Simulation summary

La2MgRh3Si4 (P-4m2) was studied in r2SCAN, where its reflectance at 450 nm equals 40 %, its reflectance at 550 nm equals 45 %, its reflectance at 633 nm equals 51 % and its reflectance at 650 nm equals 52 %.
Within r2SCAN, D022 VNi3 is found to have a reflectance at 450 nm of 73 %, a reflectance at 550 nm of 72 %, a reflectance at 633 nm of 68 % and a reflectance at 650 nm of 68 %.
SrAlSn3 (I4mm) was studied in r2SCAN, where its reflectance at 450 nm equals 66 %, its reflectance at 550 nm equals 60 %, its reflectance at 633 nm equals 60 % and its reflectance at 650 nm equals 59 %.
Within r2SCAN, Ni3Zn (I4/mmm) is found to have a reflectance at 450 nm of 61 %, a reflectance at 550 nm of 69 %, a reflectance at 633 nm of 70 % and a reflectance at 650 nm of 70 %.
TiMo2Ge6 (C222) was studied in r2SCAN, where its reflectance at 450 nm equals 52 %, its reflectance at 550 nm equals 56 %, its reflectance at 633 nm equals 56 % and its reflectance at 650 nm equals 56 %.
Ba3LaAu2Ga6 (P6/mmm) was studied in r2SCAN, where its reflectance at 450 nm equals 34 %, its reflectance at 550 nm equals 52 %, its reflectance at 633 nm equals 53 % and its reflectance at 650 nm equals 54 %.
Pt2CuGe (P4/mmm) was studied in r2SCAN, where its reflectance at 450 nm equals 56 %, its reflectance at 550 nm equals 50 %, its reflectance at 633 nm equals 51 % and its reflectance at 650 nm equals 51 %.
Na9Sn4 (P63/mmc) was studied in r2SCAN, where its reflectance at 450 nm equals 54 %, its reflectance at 550 nm equals 39 %, its reflectance at 633 nm equals 34 % and its reflectance at 650 nm equals 33 %.
Within r2SCAN, BaRu2Si2 (I4/mmm) is found to have a reflectance at 450 nm of 37 %, a reflectance at 550 nm of 39 %, a reflectance at 633 nm of 40 % and a reflectance at 650 nm of 39 %.
Within r2SCAN, CaZrAs2 (R3m) is found to have a reflectance at 450 nm of 31 %, a reflectance at 550 nm of 28 %, a reflectance at 633 nm of 40 % and a reflectance at 650 nm of 44 %.
Within r2SCAN+rVV10, Y2SnAs (R-3m) is found to have a reflectance at 450 nm of 40 %, a reflectance at 550 nm of 41 %, a reflectance at 633 nm of 39 % and a reflectance at 650 nm of 41 %.
Within r2SCAN, Mg2Zr2Pd3 (R3m) is found to have a reflectance at 450 nm of 42 %, a reflectance at 550 nm of 51 %, a reflectance at 633 nm of 50 % and a reflectance at 650 nm of 50 %.
Within r2SCAN, PdAu5Bi4 (I4) is found to have a reflectance at 450 nm of 63 %, a reflectance at 550 nm of 71 %, a reflectance at 633 nm of 72 % and a reflectance at 650 nm of 72 %.
Sr2SnBi4 (P-4m2) was studied in r2SCAN+rVV10, where its reflectance at 450 nm equals 53 %, its reflectance at 550 nm equals 38 %, its reflectance at 633 nm equals 43 % and its reflectance at 650 nm equals 46 %.
SrPdP2 (Cmcm) was studied in r2SCAN, where its reflectance at 450 nm equals 32 %, its reflectance at 550 nm equals 49 %, its reflectance at 633 nm equals 56 % and its reflectance at 650 nm equals 57 %.
Within r2SCAN+rVV10, Ag2GeSbTe4 (P2/m) is found to have a reflectance at 450 nm of 71 %, a reflectance at 550 nm of 64 %, a reflectance at 633 nm of 58 % and a reflectance at 650 nm of 57 %.